| Crystal | Symmetry | Case | Functional | Remark | Result |
|---|---|---|---|---|---|
| Zn2Cu9Ge | #123 | zinc-site aluminum (Al_Zn), 1 in 8 | SG4 | - | density of states within about 0.4 eV of the Fermi energy 0.291 states/eV per atom |
| Al7AgLa2 | #115 | neutral aluminum vacancy defect (Vac_Al) (site 3 of 5), 40-atom cell | HSE06 hybrid DFT | - | density of states within about 0.4 eV of the Fermi energy 0.255 states/eV per atom |
| auricupride (Cu3Au) | - | gold-site yttrium (Y_Au), 1 in 8 | GGA-PBEsol | - | density of states within about 0.4 eV of the Fermi energy 0.320 states/eV per atom |
| W3V3N4 | #99 | neutral nitrogen vacancy defect (Va_N) (site 3 of 4), 40-atom cell | v2-sregTM | - | density of states within about 0.4 eV of the Fermi energy 0.507 states/eV per atom |
| Co2HfCSi | Cmcm | neutral Hf-on-Co antisite, 30-atom cell | r2SCAN meta-GGA | - | density of states within about 0.4 eV of the Fermi energy 0.595 states/eV per atom |
| RuV15 | #221 | - | r2SCAN meta-GGA | - | density of states within about 0.4 eV of the Fermi energy 1.425 states/eV per atom |
| GaNiSi2O6 | #146 | - | r2SCAN meta-GGA | - | density of states within about 0.4 eV of the Fermi energy 0.256 states/eV per atom; DOS spin polarization near EF -87.54 %; max. atomic spin moment ms 1.397 Bohr magnetons |
| Co2AgCu | Cm | neutral Cu-on-Co antisite (next to 9 Co and 3 Cu), 36-atom cell | GGA-PBEsol | - | density of states within about 0.4 eV of the Fermi energy 0.718 states/eV per atom; DOS spin polarization near EF -56.04 %; total magnetic moment per cell 27.82 Bohr magnetons; max. atomic spin moment ms 1.709 Bohr magnetons |
| Co3Pd | P4/mmm | - | GGA-PBEsol | - | density of states within about 0.4 eV of the Fermi energy 1.094 states/eV per atom; DOS spin polarization near EF -65.43 %; max. atomic spin moment ms 1.791 Bohr magnetons |
| ZrTa2 | Fd-3m | - | HSE03 | - | density of states within about 0.4 eV of the Fermi energy 1.790 states/eV per atom |
| TiZr3HfN5 | #107 | nitrogen-site oxygen (O_N) (next to 1 Hf, 1 Ti and 4 Zr), 4% O | HSE06 hybrid DFT | - | density of states within about 0.4 eV of the Fermi energy 0.304 states/eV per atom |
| GaAl2Mn3Sc6C3 | #12 | - | r2SCAN meta-GGA | - | density of states within about 0.4 eV of the Fermi energy 0.365 states/eV per atom; E_mix (ref. Sc2MnGaC and Sc2MnAlC, both P4/mmm) -0.761 meV atom⁻¹ |
| InNbTi2 | #225 | indium-site lead (Pb_In), 1 in 8 | r2SCAN+SOC | - | density of states within about 0.4 eV of the Fermi energy 0.882 states/eV per atom |
| Ir2TaZr | #123 | iridium-site ruthenium (Ru_Ir), 1 in 16 | vdW-DF2 | - | density of states within about 0.4 eV of the Fermi energy 0.755 states/eV per atom |
| Ba2LaIrO6 | R-3 | N substituting for O, 1 in 18 | GGA-PBEsol | - | density of states within about 0.4 eV of the Fermi energy 0.419 states/eV per atom; DOS spin polarization near EF -39.16 %; total magnetic moment per cell 2.974 Bohr magnetons; max. atomic spin moment ms 0.931 Bohr magnetons |
| CuRhV6 | #200 | - | HSE06 hybrid DFT | - | density of states within about 0.4 eV of the Fermi energy 0.693 states/eV per atom |
| IrNiO4 | I41md | N substituting for O (next to 2 Ir and 1 Ni), 1 in 16 | r2SCAN meta-GGA | - | density of states within about 0.4 eV of the Fermi energy 0.441 states/eV per atom; DOS spin polarization near EF 17.66 %; total magnetic moment per cell 3.299 Bohr magnetons; max. atomic spin moment ms 1.067 Bohr magnetons |
| Ba4Mg2RhCu | P-6m2 | neutral Rh-on-Mg antisite (next to 3 Cu), 32-atom cell | GGA-PBEsol | - | density of states within about 0.4 eV of the Fermi energy 0.788 states/eV per atom |
| Mo7Nb | #166 | neutral molybdenum vacancy defect (Vac_Mo) (site 3 of 3), 32-atom cell | HSE06 hybrid DFT | - | density of states within about 0.4 eV of the Fermi energy 0.475 states/eV per atom |
| Zn6Ag5Au | #65 | - | HSE06 hybrid DFT | - | density of states within about 0.4 eV of the Fermi energy 0.210 states/eV per atom |
| Zn3AgLa4 | #123 | lanthanum-site scandium (Sc_La) (next to 4 Ag, 6 La and 4 Zn), 1 in 16 | r2SCAN+SOC | - | density of states within about 0.4 eV of the Fermi energy 0.906 states/eV per atom |
| Ag2CaGe2 | #139 | - | GGA-PBEsol | - | density of states within about 0.4 eV of the Fermi energy 0.316 states/eV per atom |
| Ge4Sn | #12 | - | DFT-LDA | - | density of states within about 0.4 eV of the Fermi energy 0.066 states/eV per atom |
| L12 ZrRh3 | Pm-3m | Hf substituting for Zr, 1 in 8 | v2-sregTM | - | density of states within about 0.4 eV of the Fermi energy 0.880 states/eV per atom |
| SnGe6Si | #8 | neutral silicon vacancy defect (Vac_Si), 32-atom cell | GGA-PBEsol | - | density of states within about 0.4 eV of the Fermi energy 0.186 states/eV per atom |
| Ti2Al | P-62m | neutral Ti vacancy (next to 6 Al and 6 Ti), 36-atom cell | SG4 | - | density of states within about 0.4 eV of the Fermi energy 0.975 states/eV per atom |
| TiNb2Hf2C5 | #160 | neutral hafnium vacancy defect (Vac_Hf) (site 2 of 2), 40-atom cell | rev-vdW-DF2 | - | density of states within about 0.4 eV of the Fermi energy 0.248 states/eV per atom |
| Al2Pt2LaMg | #164 | magnesium-site cadmium (Cd_Mg), 1 in 6 | vdW-DF-C09 | - | density of states within about 0.4 eV of the Fermi energy 0.559 states/eV per atom |
| RuBaO3 | #186 | - | DFT-LDA | - | density of states within about 0.4 eV of the Fermi energy 0.590 states/eV per atom |
| NbMo3S4Se4 | Pmm2 | I substituting for S (next to 3 Mo), 1 in 16 | HSE06+D3(BJ) | - | density of states within about 0.4 eV of the Fermi energy 0.195 states/eV per atom |
| BiSn4In10 | #87 | neutral tin vacancy defect (Vac_Sn), 30-atom cell | HSEsol | doubtful | density of states within about 0.4 eV of the Fermi energy 0.334 states/eV per atom |
| AlPtW4MoTi | #6 | - | r2SCAN meta-GGA | - | density of states within about 0.4 eV of the Fermi energy 0.841 states/eV per atom; modulus of rigidity (Hill average) 111.4 GPa; VRH-averaged elastic modulus E 292.2 GPa; E_mix (ref. TiMo5PtAl and TiW5PtAl, both Pmm2) 0.355 meV atom⁻¹; Poisson's ratio νH in the Hill approximation 0.312; polycrystalline longitudinal elastic wave velocity vl 5.258 km s⁻¹ |